Calculated properties

ordered CdSe0.5S0.5 [R-3m] | r2SCAN+rVV10 | theoretical density 6.55 g/cm³ | energy relative to the most stable decomposition products 57 meV atom⁻¹ | atomization energy per atom 2.81 eV atom⁻¹